compound  symmetry  system  theory  remark  result
TiAlN2  I41/amd, tetragonal  migration of the Br interstitial, at the highest saddle of 3D diffusion from the kick-out minimum (Br in the N site), Br with 4 N, 2 Al and 2 Ti nearest neighbours, displaced Al host atoms  r²SCAN  -  Bader charge on Br -0.50 e; Bader atomic volume of bromine 15.0 Å^3
RhAl  Pm-3m  interstitial Br, most stable site, Br next to 2 Al and 4 Rh  r²SCAN  -  Bader charge on Br -0.82 e; Bader atomic volume of bromine 16.4 Å^3
amorphous SiO2 with 4.1 OH per nm²  -  Br atom (in Br2Ti; bonded to Ti; one of 2 alike) of the adsorbed product of the step O-H* + O-TiBr3* → (O)2TiBr2* + HBr (earlier: TiBr4 binds at O-H and loses Br as HBr), coverage 0.69 per nm²  r²SCAN on r²SCAN+rVV10 geometries  one small patch, and a learned potential made the glass; the surface is metastable, as it has a lower form; the product may have lower forms  ground-state Bader charge of Br -0.51 e; Bader charge on core-ionised Br, counting the hole's positive charge 0.16 e; adsorbate's uptake of Bader electrons in response to core ionisation (overstates the charge transfer) 0.22